compound & space group & theory & result \\
\hline
Hf2MnFeRu4 & #139 & DFT (PBEsol) & density of states within about 0.2 eV of the Fermi energy 0.697 states/eV per atom; spin polarization ratio near the Fermi energy 35.42 %; Hill shear modulus 104.9 GPa; aggregate Young's modulus Y (VRH) 271.2 GPa; elastic constant C11 335.2 GPa; elastic constant C12 147.4 GPa \\
Sn3Cu2In & #187 & r²SCAN+SOC & density of states within about 0.2 eV of the Fermi energy 0.400 states/eV per atom \\